First-principles data

| Formula | Case | Method | Remark | N 1s core-level binding energy (CLBE, from the surface's pre-adsorption vacuum level, aligned to one measured peak) [eV] | XPS chemical shift of N 1s from the substrate component [eV] |
|---|---|---|---|---|---|
| NH$_2$/NH-terminated β-Si$_3$N$_4$(0001) with 6.0 NH$_2$ nm⁻² and 6.0 NH nm⁻² | surface N atom (bonded to 2 H and Si, and to Hf of the adsorbate; donating an H bond to N; 0.1 Å above the adsorbate-free surface's top heavy atom; one of 3 alike) beside the adsorbed product of the step N-H* + Hf(OMe)4 → N-Hf(OMe)3* + MeOH, 0.67 nm⁻² coverage | HSE06 ΔSCF on r2SCAN+rVV10 geometries | its lab check passed, but had no case like this; the product may have lower forms | 402.22 | 1.79 |